Calculated properties

| Compound | Space group | System | Method | Result |
|---|---|---|---|---|
| trigonal TlKBr₂ | P-3m1 | - | DFT-PBEsol | bulk modulus B 18 GPa |
| monoclinic Pt₃TiSi₃Ge | Pm | -1% strain applied along the [010] axis | DFT-PBE | N(E) within ~0.2 eV of E_F 0.566 states/eV per atom; E(ε) − E(0) 0.595 meV per atom; uniaxial tensile stress (negative in compression) -1.078 GPa |